Calculated properties

When ZrSeTe (space group #24) (uniaxially strained by +1% along [010]) is calculated with GGA-PBEsol, the calculated minimum direct band gap is 1.287 eV.

We ran PET-OMat-S (machine-learned potential) on BaZn2Si (space group #59) and found that its bulk modulus K is 43 GPa.

When CaZn2Ga (space group #166) is calculated with AM05, the D(E) averaged from about 0.2 eV below to about 0.2 eV above EF is 0.436 states/eV per atom.

When Lu4Co2NiZn (space group #166) is calculated with HSE, the volume per atom is 18.3 A^3/atom.